Simulation summary

Calculations on the reaction [C2H5O]* + HfCp2Me2 → Me* + [C2H5O]Hf(C5H5)2Me (HfCp2Me2 = bis(cyclopentadienyl)dimethylhafnium) at a full inhibitor layer of ethanol (bound by EtOH → C2H5O* + ½ H2; 6.7 per nm²) on bare W(110) surface (A = 1.48 nm² per cell) with r2SCAN+rVV10 (remark: an inhibitor lifts off the surface, over an unknown barrier; includes a rearrangement of the surface) yield a Bader charge of the reacting W atom at the transition state of 0.09 e, a Bader charge of the reacting O atom at the transition state of -1.25 e, a Bader charge of the reacting Hf atom at the transition state of 2.28 e and a Bader charge of the reacting C atom at the transition state of -0.40 e.
Calculations on the reaction O-H* + WF6 → O-WF5* + HF on a-SiO2 with a surface OH coverage of 4.1 per nm² (A = 1.45 nm² per cell) with r2SCAN+rVV10 (remark: one patch of a glass that a learned potential made; the slab has a lower form) yield a Bader charge of the reacting W atom at the transition state of 3.46 e and a Bader charge of the reacting F atom at the transition state of -0.70 e.